Computed values

[r2SCAN] UFeAs2 [P4/nmm], (100) surface, 3.9 Å film (remark: doubtful): work function φ = 4.6 eV